DFT results

mono-F-terminated Si(100)-(2×1) (one F bonded to each dimer atom), etch step F2(g) → F (on a further Ge and a further Si) + F (on a further Si), with the surface's Ge-Si parted (the first reaction of F2 near the Si-Ge back bond of (*Ge)SiF3; once the site has reacted with 2 F2; Ge in place of three of the site's Si neighbours), 1.18 nm² supercell; r2SCAN+rVV10 (remark: not checked against measurements); adsorption energy of the unreacted molecule (negative = exothermic): -0.17 eV; reaction energy ΔEr from the isolated reactants to the product: -6.00 eV
amorphous SiO2 with 4.1 OH per nm², etch step (*O)3SiF + MeOH(g) → (*O)2SiF(OCH3) + *OH (MeOH breaking the Si-O back bond), at the Si that starts bonded to F at 1.58, O at 1.60, O at 1.61 and O at 1.63 Å, whose 1.63 Å bond breaks, 1.45 nm² cell; rev-vdW-DF2//r2SCAN+rVV10 (remark: not checked against measurements; one patch of a glass that a learned potential made; one site of one small amorphous model; the reference surface relaxed to a lower form; the surface is metastable, as it has a lower form); adsorption energy of the pre-reaction complex (negative if exothermic): -0.65 eV; energy of the product state with respect to the non-interacting reactants: -1.13 eV